Calculations on one impact of a neutral 50 eV Ar atom on fluorinated monoclinic HfO2(-111), with 18.3 F per nm², after 4.6 exchanges per nm² of O for 2 F (incident along the normal, aimed at a point 0.1 Å from the highest Hf atom, on a line that passes 1.35 Å from F 1.2 Å above the top and 1.67 Å from F 1.0 Å above the top, slab at 0 K) with r²SCAN molecular dynamics (remark: not checked against measurements; a longer run might end differently; one trajectory, not a mean) yield a number of unrestored bonds in the slab between the remaining atoms, after relaxing of 6 and a number of bonds formed in the slab between the remaining atoms after relaxation of 11.
Calculations on one impact of a neutral 50 eV Ar atom on β-Si3N4(0001) with 6.0 NH2 and 6.0 NH per nm² (incident along the normal, on a line that passes 1.55 Å from H 0.1 Å above the top and 0.40 Å from H 0.8 Å below the top, slab at 0 K) with r²SCAN molecular dynamics (remark: not checked against measurements; a longer run might end differently; one trajectory, not a mean) yield a number of unhealed bond breaks in the slab of 0.00.